Computed values

At the HSE06 level, H-decorated N_Si near the interface of SiO2 on Si(001), interface model 2 (8.3 Å from interface 1 on the Si side) (remark: one site in one model; the passivant doesn't stay bonded at the defect; not checked against measurements) shows an Eb (positive if bound) vs. H_i at a depth of 7.0 Å in Si, at EF = Ev(Si) of 1.15 eV, a BE vs. interstitial H at depth 7.0 Å in Si (EF at Si midgap, positive = bound) of 2.09 eV and an energy cost of moving the bound H to an interstitial site 7.0 Å into the Si when the Fermi level lies at the Si conduction band minimum (CBM) of 1.69 eV.